Computed values

compound & symmetry & case & method & remark & result \\
\hline
Ga$_3$VTi$_4$ & I4/mcm & - & PET-OMat-S (machine-learned potential) & - & atomic volume 15.9 Å³ per atom \\
(100) Al$_5$PSb$_4$ surface & I$\bar{4}$ & 4.7 Å film & GGA-PBEsol & - & surface energy per unit area 0.86 J/m^2 \\
Cu$_2$AgRu & P3m1 & - & DFT-LDA & doubtful: it includes the strain energy of another functional's geometry & formation enthalpy 0.32 eV/atom \\
Pt$_5$Ru$_3$ & P4/mmm & - & HSE & - & computed VBM–CBM gap 0.00 eV \\
Cs3RbCd2Sn2Te8 & P222 & - & LC-ωPBE & - & computed VBM–CBM gap 6.11 eV \\
Al$_6$Cu$_2$AgNi & Cm & - & PET-OMat-S (machine-learned potential) & - & shear modulus (VRH average) 54.13 GPa; E$_{Hill}$ 138.3 GPa; Poisson's ratio (Voigt–Reuss–Hill average) 0.277; v$_L$ (polycrystal) 5.958 km s⁻¹; transverse sound velocity v$_t$ of the polycrystalline aggregate 3.308 km s⁻¹; elastic Debye temperature θ$_D$ 441.9 K \\
ZrPt6Ag & P4/mmm & neutral Pt-on-Ag antisite, 32-atom cell, from the pure elements & DFT-LDA & doubtful: it includes the strain energy of another functional's geometry & E$_{form}$ 0.09 eV \\
(110) InCuCoSc surface & F$\bar{4}$3m & 4.4 Å film & GGA-PBEsol & - & computed VBM–CBM gap 0.00 eV \\
WAs$_2$ & Cmc2$_1$ & - & GGA-PBEsol & - & formation enthalpy -0.06 eV/atom \\
MgSiPAs & I2$_1$2$_1$2$_1$ & - & GGA-PBEsol & - & bulk modulus K 69 GPa \\
(11$\bar{2}$0) HgCd$_4$S$_4$Se surface & R3m & 4.2 Å film & HISS+SOC & - & computed minimum direct energy gap 3.114 eV \\
Pd$_3$Y$_4$Ge & Pmm2 & neutral vacant yttrium site (Va$_\text{Y}$) (next to 4 Ge and 3 Pd), 32-atom cell, from the pure elements & r²SCAN & - & E$_{form}$ 3.41 eV \\
InAlPSb & P21/m & (010) surface, 9.9 Å film & HSE12+SOC & - & computed VBM–CBM gap 0.00 eV \\
(10$\bar{1}$0) hcp Sn surface & P6$_3$/mmc & 11.7 Å film & HSE03+SOC & doubtful & density of states within about 0.2 eV of the Fermi energy 0.553 states/eV per atom \\
(110) PdIrNb$_2$ surface & P4/mmm & 6.0 Å film & r2SCAN+rVV10 & - & electron work function 4.31 eV \\
Cd$_8$SSe$_3$Te$_4$ & P3m1 & substitutional arsenic impurity at the selenium site (As$_\text{Se}$) (site 2 of 3), 1 in 9 & HSE & doubtful: it includes the strain energy of another functional's geometry & substitutional energy 2.26 eV \\